Calculated properties

Within r2SCAN, MoRe2B2 (P4/mbm, no. 127) is found to have a net magnetic moment μ of 0.00 μB per atom.
BeAsP (P2_1, no. 4) was studied in HSE06, where its net magnetic moment μ equals 0.00 μB per atom.